DFT results

We ran DFT (r2SCAN) on a Ni substitutional on Ta in ferroelectric LiTaO3 (R3c) and found that its distance from the Ni atom to its nearest neighbour, O (charge -1) is 1.89 Å, its displacement of the Ni atom from the lattice site (charge -1) is 0.09 Å, its distance from the Ni atom to its nearest neighbour, O (charge -2) is 1.92 Å, its displacement of the Ni atom from the lattice site (charge -2) is 0.09 Å, its distance from the Ni atom to its nearest neighbour, O (charge -3) is 2.03 Å and its displacement of the Ni atom from the lattice site (charge -3) is 0.10 Å.